Formula, Space group, Case, Functional, Remark, Result
CuMnGaS3, P1, spins up-down-up-down, PBEsol, -, highest spin magnetic moment among all atomic sites 4.112 μB; energy relative to the ferromagnetically initialized state -18.71 meV per Mn atom
MgVF6, P4/mmm, P4/mmm order with 33% unlike pairs, MVS, -, highest spin magnetic moment among all atomic sites 1.117 μB
CsInVCl6, P312, spins parallel, LDA+U, -, highest spin magnetic moment among all atomic sites 2.376 μB
U3O8, P-31m, -, PBEsol, -, highest spin magnetic moment among all atomic sites 0.762 μB
La2NiZrO6, R-3, -, HSE06, not the ground state, highest spin magnetic moment among all atomic sites 1.746 μB
Ba2MnZnO2SeS, P3m1, -, SOGGA, -, highest spin magnetic moment among all atomic sites 4.256 μB
BaCrS2, P4/nmm, +3% biaxial strain in the (001) plane, HSE12s, -, highest spin magnetic moment among all atomic sites 3.620 μB
defect chalcopyrite CoGa2S4, -, spins up-up-down, PBE0, -, highest spin magnetic moment among all atomic sites 2.475 μB
KMnVF6, P312, -, HSE06, -, highest spin magnetic moment among all atomic sites 4.646 μB
MgVO3, Cmcm, -, vdW-DF2, -, highest spin magnetic moment among all atomic sites 0.964 μB
Sr2FeTaO6, P4/mmm, +2% biaxial strain in the (001) plane, N12-SX, -, highest spin magnetic moment among all atomic sites 4.145 μB
Mg2MnN3, P-1, -, PBEsol, -, highest spin magnetic moment among all atomic sites 0.941 μB
CrMoN2, P4/mmm, at 3 GPa, HSE06, "doubtful: the run may have ended in a false, metastable or unconverged electronic or spin state", highest spin magnetic moment among all atomic sites 2.704 μB
trippkeite (CuAs2O4), -, -, rev-vdW-DF2, -, highest spin magnetic moment among all atomic sites 0.606 μB
Ti2Cu3, I4/mmm, -, HISS, "doubtful: the k-mesh, or the interpolation on it, may be too coarse", highest spin magnetic moment among all atomic sites 0.796 μB
C14H12CoN2O10, P-1, at 8 GPa, LDA, -, highest spin magnetic moment among all atomic sites 0.000 μB
HfMo2CrN4, P3m1, -, HSE06, -, highest spin magnetic moment among all atomic sites 2.704 μB
RbCrSe2, R-3m, spins parallel, HSE06, -, highest spin magnetic moment among all atomic sites 3.189 μB
MnRuPt6, Fm-3m, -, r²SCAN, -, highest spin magnetic moment among all atomic sites 4.146 μB
ZnCuMo2O8, P-1, -, HSE06, -, highest spin magnetic moment among all atomic sites 0.743 μB
NaCuMnSe2, Cm, +1.6% biaxial strain in the (001) plane, r²SCAN, -, highest spin magnetic moment among all atomic sites 4.268 μB; strain energy E_s 3.208 meV per atom; average in-plane stress (σ_xx + σ_yy)/2 (tensile > 0) 1.558 GPa
CrRh2Ge, I4/mmm, -, rSCAN, -, highest spin magnetic moment among all atomic sites 2.689 μB
Fe2Cr3O12, P2_1/c, on the lattice of Fe2Se3O12, r²SCAN, -, highest spin magnetic moment among all atomic sites 3.956 μB
CrAlF6, Fm-3m, -, SCAN, -, highest spin magnetic moment among all atomic sites 2.814 μB